Formula & Space group & System & Theory & Remark & Result \\
\hline
zincblende GeSi & - & Pd$_\text{Ge}$ defect, ordered approximant, zero net defect charge & r2SCAN + T-matrix & not checked against measurements; rough, as its electronic state depends on the k-points; the real, disordered material conducts heat much less well; rough, as an atom is too loosely held to be harmonic & frequency of the lowest phonon-scattering resonance, sharp or broad, determined from scattering phase shifts 0.79 THz \\
neutral hydrolysis of the Si-O bond of Si(CH$_{2}$NH$_{2}$)(OH)$_{2}$-OSiH$_{3}$ in water (cluster model of a low-k film or silane monolayer) & - & +3 explicit H2O, pure H2O, associative & ωB97M-V/SMD//B3LYP-D4 & this method missed its lab check & complexation free energy at 25 °C (reactant complex minus separated reactants) -1.0 kJ mol⁻¹; ΔG$_{TS1}$ referenced to the separate reactants (Si–O bond making and H transfer, T = 25 °C) 50.2 kJ mol⁻¹; ΔG(INT) vs. separated reactants (adduct, 25 °C) 13.7 kJ mol⁻¹; ΔG$_{TS2}$ relative to the free reactants (Si-O breaking, T = 25 °C) 39.8 kJ mol⁻¹; relative Gibbs energy of the post-reaction complex (25 °C, separated reactants as zero) 5.1 kJ mol⁻¹ \\
the reaction NiCp(NO)* → Ni(NO)* + (Cp)* on Ni-terminated δ-Ni2Si(100) (axes b < a < c) precovered with 3.8 Cl per nm² & - & 1.05 nm² cell & rev-vdW-DF2 & the barrier may be too high, as the path starts above the reactants' lowest state; the layer rearranges into a higher form than its reference, and a lower one may exist & stretched Ni-C bond length in the TS geometry (bond breaking) 2.67 angstrom; absolute value of the transition-state imaginary frequency, frozen slab 168 cm⁻¹; Bader charge on the adsorbate in the transition state (net) -0.10 e; ZPVE correction to the forward barrier height -0.03 eV \\
hydrolytic transition state of the Ti-O bond of cluster Ti(OH)$_{3}$-OTi(OH)$_{3}$ (TiO$_{2}$ model) in water & - & 2 further explicit waters, in pure water, hydrolysis; at this point: Ti-O breaks & ωB97M-V/SMD//B3LYP-D4 & - & WBI of the Ti–O bond to the leaving group 0.06; partial charge on the central Ti from IAO population analysis 1.52 e; net atomic charge of the leaving O from IAO population analysis -0.80 e \\
Rh (rhodium) & Fm-3m & freestanding (110) thin film (t = 1.21 nm), thickness: 9 atomic layers, top-side adsorbate: ordered H at 9.8 atoms/nm², temperature: 300 K, transport direction: [001] & PBEsol on rescaled r2SCAN geometries & not checked against measurements; functionals differ widely on its moments & Sharvin conductance per unit width 21.2 G₀/nm; ballistic conductance per unit area 1.36 ×10¹⁵ S/m²; ballistic conductance per unit area relative to bulk 0.570; conductivity normalised by its bulk value at the same constant τ 0.314; fraction of the adsorbate-free film's ballistic conductance along the same lattice direction 0.843 \\
Pt(MeCp)Me3 adsorbed on hydroxylated wurtzite ZnO(0001), with 5.6 bridging OH per nm² & - & coverage 0.92 per nm², intact & r2SCAN+rVV10 & not checked against measurements; partly dissociated, with a bond stretched by over 18%; the slab has an unscreened polarization field; a bond of the surface opens & adsorption energy, defined as E(adsorbate/surface) − E(surface) − E(free adsorbate) -1.52 eV \\
GaP (gallium phosphide) & - & As$_\text{Ga}$ defect, charge -1, spin 1/2, about C3v symmetry, nucleus: P with 3 Ga at 2.32 Å, 3.17 Å from the atom with the most spin & DD-PBE0 on HSE06 geometries & a mean over unlike nuclei or directions & spin density integrated over the atom's Voronoi cell 0.035 electrons \\
the reactant complex of the gas-phase abstraction Ni(Me-amd)2 + H → Ni(CH3NC(CH3)NCH2)(Me-amd) + H2 & - & doublet; Me-amd: N,N'-dimethylacetamidinate & PBE0-D3(BJ)//ωB97X-D3(BJ) & not checked against measurements & enthalpy change from the free reactants at 298 K -106.6 kJ mol⁻¹ \\
OH/H-terminated Si(100)-(2×1) (one of each per dimer, all OH on the same side of the dimer row) & - & surface O atom (bonded to H, and to Ti of the adsorbate; accepting an H bond from O; 0.8 Å above the adsorbate-free surface's top heavy atom) beside reacted Ti(OMe)4 (turned into C4H13O5Ti (with OH from the slab, on Si)), surface coverage 0.85 nm⁻² & HSE06 ΔSCF on r2SCAN+rVV10 geometries & its lab check passed, but had no case like this; the surface is metastable, as it has a lower form; other products may be lower & O 1s binding energy (referenced to the vacuum level of the adsorbate-free surface, calibrated to one measured line) 535.65 eV \\
bare CaO(100) & - & reaction Ca* + 2 HCl(g) + TMEDA(g) → Ca vacancy holding 2 H + CaCl2(TMEDA)(g) (TMEDA = tetramethylethylenediamine) at a top Ca atom (originally bonded to 5 O), 1.37 nm² cell & rev-vdW-DF2//r2SCAN+rVV10 & not checked against measurements & overall reaction energy per atom removed -1.71 eV \\
α-cristobalite SiO$_{2}$(101) with a single-silanol density of 4.9 nm⁻² & - & reaction Ge-O-H* + AlMe3 → Ge-O-AlMe2* + CH4 (next cycle's ligand exchange; following O-H* + GeCl4 → O-GeCl3* + HCl and then O-GeCl3* + H2O → O-GeCl2(OH)* + HCl and then O-GeCl2(OH)* + H2O → O-GeCl(OH)2* + HCl and then O-GeCl(OH)2* + H2O → O-Ge(OH)3* + HCl; the grafted Ge is bonded to one O of the surface), cell area 1.63 nm² & r2SCAN+rVV10 & charges from the smooth valence density & net charge on the reacting O atom from Bader analysis of the transition state -1.35 e; net charge on the reacting H atom from Bader analysis of the transition state 0.53 e; net charge on the reacting Al atom from Bader analysis of the transition state 2.32 e; net charge on the reacting C atom from Bader analysis of the transition state -0.67 e \\
an intermediate of the gas-phase ligand exchange MoHCp(CO)3 + AlCl3 → MoHCl(CO)3 + AlCpCl2 & - & singlet, with both the old and the new bonds & ωB97X-D3(BJ) & - & separation of the aluminum and carbon atoms between which the reaction forms a bond 2.00 angstrom; Mayer bond order of the Al–C bond formed in the reaction 1.05 \\